formula & space group & case & theory & remark & energy of formation [eV] \\
\hline
VTaSe$_{4}$ & P-6m2, no. 187 & neutral selenium vacancy (Vac$_{Se}$) (next to 3 V), 24-atom cell, from the pure elements & PBE+D3(BJ) & - & 2.09 \\
wurtzite AlP & - & neutral aluminum vacancy (VAl), 36-atom cell, Al-rich & r2SCAN meta-GGA & doubtful: it includes the strain energy of another functional's geometry & 5.54 \\
Ta$_{2}$NbWC$_{4}$ & P3m1, no. 156 & neutral tungsten vacancy (VW), 32-atom cell, from the pure elements & MACE-MPA-0 (machine-learned potential) & - & 3.07 \\
MgZn5O6 & P3m1 & neutral O vacancy (site 1 of 6), 36-atom cell, from the pure elements & PW91 & - & 4.12 \\
Cu$_{2}$GaAlO$_{4}$ & P-3m1, no. 164 & neutral copper vacancy (VCu), 32-atom cell, from the pure elements & DFT (PBEsol) & - & 1.25 \\
HfZr$_{3}$O$_{8}$ & P-42m, no. 111 & neutral zirconium vacancy (VZr) (site 2 of 2), 24-atom cell, from the pure elements & MACE-MPA-0 (machine-learned potential) & - & 15.35 \\
beta-Si3N4 & P63/m & neutral N vacancy (site 2 of 2), 42-atom cell, N-rich & PBE+D3(BJ) & doubtful: it includes the strain energy of another functional's geometry & 5.84 \\
CuAgIn$_{2}$S$_{4}$ & P-4m2, no. 115 & neutral indium vacancy (VIn), 32-atom cell, from the pure elements & DFT (PBEsol) & - & 3.34 \\
In$_{3}$NPAs & P3m1, no. 156 & neutral antisite nitrogen on the phosphorus sublattice (NP) (site 2 of 2), 36-atom cell, from the pure elements & DFT (PBE) & doubtful & 0.93 \\
Ga$_{3}$AlPAs$_{3}$ & R3m, no. 160 & neutral antisite phosphorus on the arsenic sublattice (PAs) (next to 1 Al and 3 Ga), 32-atom cell, from the pure elements & r2SCAN+D3(BJ) & doubtful: it includes the strain energy of another functional's geometry & -0.12 \\
PbGeSi$_{14}$ & P-42m, no. 111 & neutral lead interstitial (Pb$_{i}$), 32-atom cell, from the pure elements & DFT (PBEsol) & - & 3.38 \\
Al2TeSe & R3m & neutral Se vacancy, 28-atom cell, from the pure elements & PBE+D3 & doubtful: it includes the strain energy of another functional's geometry & 3.64 \\
SnPtS$_{2}$Se$_{2}$ & P2/m, no. 10 & neutral antisite platinum on the selenium sublattice (PtSe), 24-atom cell, from the pure elements & r2SCAN+D3(BJ) & - & 1.56 \\
SrAg$_{4}$CdO$_{4}$ & C2, no. 5 & neutral silver vacancy (VAg) (site 1 of 2), 30-atom cell, from the pure elements & DFT (PBE) & - & 1.14 \\
wurtzite GaP & P63mc & neutral P vacancy, 36-atom cell, Ga-rich & WC & doubtful: it includes the strain energy of another functional's geometry & 2.71 \\
Ti$_{3}$W$_{3}$C$_{5}$ & Cm, no. 8 & neutral titanium vacancy (VTi) (site 1 of 2), 33-atom cell, from the pure elements & DFT (PBEsol) & - & 5.22 \\
CaCdF$_{4}$ & R-3m, no. 166 & neutral fluorine vacancy (VF) (next to 3 Ca and 1 Cd), 24-atom cell, from the pure elements & SevenNet-l3i5 (machine-learned potential) & - & 5.23 \\
Ba2Ta2O7 & Imma & neutral Cu interstitial, 44-atom cell, from the pure elements & TPSS & doubtful: it includes the strain energy of another functional's geometry & 3.31 \\
WGeSi & I4mm & neutral Ge-on-Si antisite, 27-atom cell, from the pure elements & DFT (PBEsol) & - & 0.57 \\
Ta6CN2 & P312 & neutral C-on-N antisite (site 1 of 2), 27-atom cell, from the pure elements & PET-OMat-S (machine-learned potential) & - & 0.97 \\
GeSi$_{3}$ & P3m1, no. 156 & neutral silicon vacancy (VSi) (site 6 of 12), 48-atom cell, Si-rich & DFT (PBE) & doubtful: it includes the strain energy of another functional's geometry & 3.21 \\
BiSbTe$_{3}$ & - & neutral antisite bismuth on the antimony sublattice (BiSb) in a sheet, 20-atom cell, from the pure elements & DFT (PBEsol) & - & -0.24 \\
BiSbSeTe$_{2}$ & P-1, no. 2 & neutral antisite selenium on the bismuth sublattice (SeBi), 30-atom cell, from the pure elements & optB88-vdW & doubtful: it includes the strain energy of another functional's geometry & 1.30 \\
In2Al5As7 & I-4m2 & neutral Al-on-As antisite (site 4 of 4), 28-atom cell, from the pure elements & PET-OMat-S+D3(BJ) (machine-learned potential) & - & 3.52 \\
HfTaCN & R3m, no. 160 & neutral antisite hafnium on the tantalum sublattice (HfTa), 28-atom cell, from the pure elements & MACE-MPA-0 (machine-learned potential) & - & -1.13 \\
GeSi$_{3}$C$_{3}$Sn & P3m1, no. 156 & neutral antisite silicon on the carbon sublattice (SiC) (site 3 of 3), 32-atom cell, from the pure elements & DFT (PBEsol) & - & 1.42 \\
LaScH$_{4}$ & R-3m, no. 166 & neutral scandium vacancy (VSc), 24-atom cell, from the pure elements & PET-OMat-S (machine-learned potential) & - & 3.22 \\
IrPtSi$_{2}$ & P2$_{1}$/m, no. 11 & neutral iridium vacancy (VIr), 32-atom cell, from the pure elements & PET-OMAD-S (machine-learned potential) & - & 2.14 \\
wurtzite MgS & - & neutral sulfur vacancy (VS), under +1.6% of biaxial strain in the (0001) plane, 36-atom cell, S-rich & DFT (PBEsol) & - & 4.23 \\
Si2GeSn & P3m1 & neutral Sn-on-Si antisite (next to 3 Ge and 1 Si), 32-atom cell, from the pure elements & r2SCAN meta-GGA & - & 0.10 \\
TaNb$_{3}$Se$_{8}$ & P2/m, no. 10 & neutral selenium vacancy (VSe) (site 4 of 4), 24-atom cell, from the pure elements & DFT (PBEsol) & - & 3.06 \\
Ge$_{2}$Si$_{3}$ & Cm, no. 8 & neutral silicon vacancy (VSi) (site 3 of 6), 30-atom cell, Si-rich & rSCAN & doubtful: it includes the strain energy of another functional's geometry & 3.98 \\